4H-silicon carbide (P6_3mc, hexagonal), Si_C-Mg_Si complex, 4H polytype, charge -1, spin 1/2, on the quasi-cubic site of C and the quasi-cubic site of Si, about C3v symmetry, nucleus: Si with 3 Si at 2.17 Å and 1 Mg at 2.40 Å, part of the defect and with the most spin by HSE (remark: the isotropic part lacks core polarization) -> weakest principal silicon-29 hyperfine coupling -229 MHz, intermediate-magnitude principal value of the ²⁹Si hyperfine tensor -229 MHz, largest-magnitude principal component of A(²⁹Si) -416 MHz
silicon, Cl_i defect, charge 0, spin 1/2, about C2 symmetry, nucleus: Si with 4 Si at 2.33 to 2.36 Å, 5.51 Å from the atom with the most spin, mean of 4 alike by HSE (remark: the cell is far too small for this state; sensitive to the k-mesh; the isotropic part lacks core polarization) -> weakest principal silicon-29 hyperfine coupling -13.7 MHz, intermediate-magnitude principal value of the ²⁹Si hyperfine tensor -13.8 MHz, largest-magnitude principal component of A(²⁹Si) -15.1 MHz
β-silicon nitride, P_Si-Hf_Si complex, charge 0, spin 1/2, about C1 symmetry, nucleus: Si with 4 N at 1.68 to 1.76 Å, 2.93 Å from the atom with the most spin by HSE (remark: this charge is never the stable one; the isotropic part lacks core polarization) -> weakest principal silicon-29 hyperfine coupling 3.35 MHz, intermediate-magnitude principal value of the ²⁹Si hyperfine tensor 3.50 MHz, largest-magnitude principal component of A(²⁹Si) -6.93 MHz